formula; space group; case; theory; remark; result
Si(100)-(2×1) with two H per dimer, one on each dimer atom; -; "MoO2Cl2 adsorbed on a full inhibitor layer of butylphosphonic acid (bound by BuPO3H2 + H* → PC4H10O3* + H2; 5.1 per nm²), slab cell with a surface area of 1.18 nm²"; rev-vdW-DF2//r2SCAN+rVV10; not checked against measurements; molecular adsorption energy (negative if bound) -0.28 eV
interstitial F in amorphous In-Ga-Zn oxide (In:Ga:Zn = 1:3:6); -; at a site where it rests at charge -1 as a fluoride ion, with F bonded to Zn at 2.06 Å, Ga at 2.17 Å, Zn at 2.19 Å, Zn at 2.37 Å, Fermi level at the conduction band minimum, against ½F2; DD-PBE0; "a learned potential made the glass; not checked against measurements; one site in one model"; formation energy (charge -1) -3.39 eV
dissociative electron capture by gaseous GaCl3(AsH3) to give GaCl2(AsH3) + Cl⁻; -; -; B2GP-PLYP-D3(BJ)//ωB97X-D3(BJ); not checked against measurements; thermochemical threshold energy at 0 K 0.82 eV
low quartz (silica); -; nitrogen-copper pair (N_O–Cu_i), charge +2, spin 1, about C1 symmetry, nucleus: O with 2 Si at 1.59 to 1.63 Å, 2.61 Å from the atom with the most spin; DD-PBE0 on HSE06 geometries; -; "isotropic ¹⁷O hyperfine coupling a -7.45 MHz; axial ¹⁷O hyperfine coupling b (A∥ = a + 2b) -3.18 MHz; quadrupole coupling eQVzz/h of ¹⁷O -5.16 MHz; net spin on the atom (in its Voronoi cell) 0.033 electrons"
ScZn12; I4/mmm, No. 139; after r2SCAN structural relaxation; r2SCAN + Boltzmann transport with a constant mean free path; not checked against measurements; "transverse orbital magnetoresistance Δρ/ρ (averaged over three axes, with field times mean free path at 100 T nm) 3.0 %; transverse orbital magnetoresistance Δρ/ρ (averaged over three axes, with field times mean free path at 1000 T nm) 73 %; longitudinal orbital magnetoresistance Δρ/ρ (averaged over three axes, with field times mean free path at 100 T nm) 1.9 %; longitudinal orbital magnetoresistance Δρ/ρ (averaged over three axes, with field times mean free path at 1000 T nm) 32 %"
W native oxide, modeled as a-WO3 with 4.1 OH/nm²; -; reaction OH* + Hacac → acac* + H2O (Hacac = acetylacetone (enol)), slab cell with a surface area of 1.46 nm²; r2SCAN+rVV10; "not checked against measurements; one patch of a glass that a learned potential made; other bonds change too"; "reaction energy (from the separated reactants to the adsorbed products) -0.03 eV; reaction energy (from the separated reactants to the separated products) 0.74 eV; desorption energy of the gaseous product 0.77 eV"
β-gallium(III) oxide; C2/m, No. 12; substitutional carbon on the oxygen site (CO), O site with CN = 3, q = 0, Cs defect geometry; r2SCAN; -; "bond length C-O (at the defect) 1.621 Å; net spin moment 0 μB"
amorphous In-Ga-Zn oxide (In:Ga:Zn = 1:1:4); -; "O atom (bonded to 1 In, 1 Ga and 1 Zn; 3.84 Å from the defect) at an O vacancy (charge 0; the missing O was bonded to 1 Ga and 2 Zn; nearest metals Ga at 1.5 Å, Zn at 1.7 Å, Zn at 1.7 Å, Zn at 3.4 Å and Zn at 3.4 Å)"; r2SCAN; "not checked against measurements; a learned potential made the glass; with the core hole its sign may differ"; "initial-state O 1s binding-energy shift (relative to its element's mean in the defect-free film) -0.25 eV; initial-state O 1s binding-energy shift (relative to the same atom without the defect) -0.04 eV"
amorphous InGaZnO4; -; "O atom (bonded to 1 In, 1 Ga and 2 Zn; 3.49 Å from the defect) at an O vacancy holding one H (charge -1; as H on metal; the missing O was bonded to 2 In and 1 Zn; nearest metals In at 2.0 Å, In at 2.1 Å, Zn at 2.4 Å, Ga at 2.8 Å and Ga at 2.9 Å)"; r2SCAN; "not checked against measurements; a learned potential made the glass; metals trap two of the electrons, and in HSE06 such forms are almost never as stable as charge +1; without the cell's charged background, about 0.2 eV higher per unit of positive charge; with the core hole its sign may differ"; "initial-state O 1s binding-energy shift (relative to its element's mean in the defect-free film) -0.82 eV; initial-state O 1s binding-energy shift (relative to the same atom without the defect) -0.04 eV"
silicon carbide; F-43m, No. 216; (110) APB, with in-plane displacement from the ideal configuration, biaxial strain ε∥ = +2%; PBEsol on r2SCAN geometries; not checked against measurements; fault energy 1854 mJ/m²
gas-phase dissociative ionization e⁻ + SiH(NMe2) → SiH + NMe2⁺ + 2 e⁻; -; -; PBE0-D3(BJ)//ωB97X-D3(BJ); "not checked against measurements; a ground state's spin is unsure; the ion is taken intact, though it has a lower isomer"; thermochemical threshold energy at 0 K 12.62 eV
Si(GeH3)(OH)2-GeH3 + HOCl reaction in water (Si–Ge bond oxidation, cluster model of SiGe); -; 3 additional explicit water molecules, 1 M etchant, stepwise oxidation; PBE0-D3(BJ)/SMD//B3LYP-D4; "this method missed its lab check; the change with temperature is unreliable; ωB97M-V's barriers for Ge and SiGe are far above those from measured etch rates"; log10 of the Eyring rate per bond in s⁻¹ (80 °C, 1 mol/L of etchant) 0.4
O-site Cl in amorphous Ga-Zn mixed oxide ([Ga]:[Zn] = 2:1); -; O site, first shell in the undefected cell: 2 Ga at 1.85, 2.03 Å + 2 Zn at 2.12, 2.15 Å; HISS; "a learned potential made the glass; not checked against measurements; one site in one model"; "reaction energy of filling the O vacancy (negative if favourable) (from ½Cl2, charge 0 when empty and +1 when filled, Fermi level at the conduction band minimum) -1.64 eV; reaction energy of filling the O vacancy (negative if favourable) (from ½Cl2, charge +2 when empty and +1 when filled, Fermi level at the conduction band minimum) -2.94 eV"
Si substituting for Ta in amorphous TaN; -; averaged over sites; r2SCAN; "not checked against measurements; a learned potential made the glass; some hops don't start from their lowest state; sites were chosen for an easy hop of the host's atom"; "binding energy to a neighbouring Ta vacancy (positive if they attract) 0.28 eV; barrier to hop into a neighbouring Ta vacancy 0.56 eV; activation energy of the vacancy hop relative to Ta's own (barrier difference less binding) -1.32 eV"
GaF3(01-12), fivefold site; -; ligand transfer F* + Al(CH3)3 → CH3* + AlF(CH3)2, which hands CH3 to a top Ga atom (originally bonded to 5 F), A = 2.01 nm² per surface cell; RPBE//r2SCAN+rVV10; not checked against measurements; "reaction energy (from the separated reactants to the separated products) -0.48 eV; reaction energy (from the separated reactants to the adsorbed products, before desorption) -0.99 eV; desorption energy of the gaseous product 0.52 eV"
amorphous indium gallium zinc oxide with an atomic ratio of In:Ga:Zn = 5:1:6; -; "Zn atom (bonded to 4 O; 3.86 Å from the defect) at an O vacancy holding one H (charge +1; as H on metal; the missing O was bonded to 1 In, 1 Ga and 1 Zn; nearest metals Zn at 1.8 Å, Ga at 2.0 Å, In at 2.7 Å, Zn at 3.3 Å and Zn at 3.4 Å)"; r2SCAN; "such values missed their lab check; a learned potential made the glass"; "quadrupole coupling C_Q of ⁶⁷Zn 28.9 MHz; field-gradient asymmetry η 0.78"
A15 Nb3In; -; after r2SCAN structural relaxation; PBEsol; the lattice has imaginary phonons at 295 K in one or more functionals; mean Fermi velocity 2.81 ×10⁵ m/s
Ruddlesden–Popper (RP) compound Ba2TiO4; -; (001)-oriented film under 0% biaxial strain, space group I4/mmm, axes of the ideal Ruddlesden-Popper cell with a ≤ b; LDA; "not checked against measurements; functionals disagree on whether it's polar"; ionic polarization from formal charges 0.0 μC/cm²
aluminum; -; titanium on a lattice site (TiAl); PBEsol; this method missed its lab check; "change in formation energy at a hydrostatic volume change of -1.5% -7 meV; change in formation energy at a hydrostatic volume change of +1.5% 9 meV; change in formation energy at -2% biaxial strain in the (111) plane -3 meV; change in formation energy at +2% biaxial strain in the (111) plane 32 meV; change in formation energy at -1% strain under uniaxial stress along [100] 0 meV; change in formation energy at +1% strain under uniaxial stress along [100] 2 meV"
β-Si3N4(0001) terminated with 6.0 NH2 and 6.0 NH groups per nm²; -; reaction N-H* + W(NtBu)2(NMe2)2 → N-W(NtBu)2(NMe2)* + HNMe2 (first ligand exchange), lateral cell area of 1.50 nm²; r2SCAN+rVV10; -; "Bader charge of the reacting H atom at the transition state 0.49 e; Bader charge of the reacting W atom at the transition state 2.51 e"
CH2N adsorbed on Ni/Si-terminated NiSi(010) (axes b < a < c); -; -; optB88-vdW//rev-vdW-DF2; the same calculation in rev-vdW-DF2 missed its lab check; formation energy (against CH4(g), NH3(g) and H2(g)) 0.83 eV
gaseous PbH; -; name: lead monohydride; CCSD(T)//ωB97X-D3(BJ); not checked against measurements; "vertical ionization energy 7.25 eV; adiabatic ionization energy 7.25 eV; vertical electron affinity 0.86 eV; adiabatic electron affinity 0.88 eV; anion vertical detachment energy 0.87 eV"
an extra La atom in organosilicate glass (SiCOH) with CH2 as a quarter of its bridges; -; mean over cells' lowest sites; HSE06 on r2SCAN geometries; "not checked against measurements; the glass is a bond-switching model"; "transition level above valence band (+3/+2) 2.19 eV; transition level above valence band (+2/+1) 2.28 eV; transition level above valence band (+1/0) 5.02 eV"
the reaction W(OH)F4* → WF4* + OH* on Si-terminated tetragonal WSi2(112); -; -; harmonic transition-state theory on r2SCAN+rVV10//rev-vdW-DF2; the same calculation in rev-vdW-DF2 missed its lab check on barriers; "log10 of the forward rate constant in s⁻¹ (200 °C) 10.4; log10 of the forward rate constant in s⁻¹ (300 °C) 11.0; log10 of the forward rate constant in s⁻¹ (400 °C) 11.3; log10 of the backward rate constant in s⁻¹ (300 °C, per site at unit coverages) 8.7"